Crystal  Case  Functional  Remark  Change in oxygen K-edge X-ray absorption onset energy from that of the same atom without the defect [eV]  Shift in the center of gravity of the O K-edge absorption relative to the same atom without the defect [eV]
amorphous InGaZnO4  O atom (of a hydroxyl; neighbours Zn at 1.95 Å (which has 4 O), In at 2.11 Å (6 O), In at 2.41 Å (6 O); H at 0.979 Å; 0.98 Å from the defect) at interstitial H (charge +1; as a hydroxyl; nearest metals Zn at 2.3 Å, Zn at 2.5 Å, In at 2.5 Å, In at 2.6 Å and In at 2.8 Å)  r2SCAN with half a core hole  such values missed their lab check; a learned potential made the glass  2.07  1.47